When Ba2BiPuO6 (space group #12) is calculated with r2SCAN+U, the unsigned quadrupole coupling constant (QCC) of Bi is 18.9 MHz and the frequency of the uppermost Bi NQR line is 3.15 MHz.
We ran DFT (r2SCAN) on ZrIr4Si2 (space group Pnma) and found that its average Bader volume of Zr is 11.9 Å^3, its average Bader volume of Ir is 18.4 Å^3 and its average Bader volume of Si is 8.1 Å^3.
When Cs2KLuSb2 (space group Ibam) is calculated with r2SCAN+rVV10, the Cs 5p orbital occupancy per atom is 6.0, the centroid of the occupied Cs 5p PDOS (E_VBM = 0) is -9.58 eV, the K 3p orbital occupancy per atom is 6.0, the centroid of the occupied K 3p PDOS (E_VBM = 0) is -14.55 eV, the Lu 5d orbital occupancy per atom is 1.9 and the Lu 4f orbital occupancy per atom is 14.
When Sr2PdZn3Ge4 (space group #115) is calculated with DFT (r2SCAN), the V/N is 20.1 A^3/atom.